First-principles data

We ran PET-OMat-S (machine-learned potential) on ZrTiB4 [Immm] and found that its TiB2–ZrB2 mixing energy (P6/mmm endmembers as reference) is 45.42 meV/atom.